Calculated properties

La2InFeO6 [R-3], on the lattice of La2GaFeO6
functional: r2SCAN+rVV10
magnetization M: 0.5 Bohr magnetons per atom

BaSr2NiSi2O8 [P-3m1, #164]
functional: r2SCAN+rVV10
magnetization M: 0.1 Bohr magnetons per atom

FrRuCl2F4 [P-1, #2]
functional: DFT (r2SCAN)
remark: not the ground state
magnetization M: 0.4 Bohr magnetons per atom

dysprosium cobalt silicide (DyCoSi) [P4/nmm, #129]
functional: PBEsol+SOC
magnetization M: 1.6 Bohr magnetons per atom